Computed values

WMo₁₅ (#65), neutral molybdenum vacancy (V_Mo) (site 1 of 7), 32-atom cell, W-rich growth conditions | PET-MAD-S 1.6 (machine-learned potential) | ΔE_f: 2.80 eV
SrMg2Ti2O7 (Imm2), neutral Sr interstitial, 24-atom cell, from the pure elements | SOGGA (remark: doubtful: it includes the strain energy of another functional's geometry) | ΔE_f: 3.54 eV
KNa2YCl6 (R3), neutral Cl vacancy (site 1 of 2), 30-atom cell, from the pure elements | AM05 (remark: doubtful: it includes the strain energy of another functional's geometry) | ΔE_f: 4.92 eV
Ca₅Mg (#189), neutral calcium vacancy (V_Ca) (next to 10 Ca and 2 Mg), 36-atom cell, Mg-rich growth conditions | OFR2 (remark: doubtful: it includes the strain energy of another functional's geometry) | ΔE_f: 1.06 eV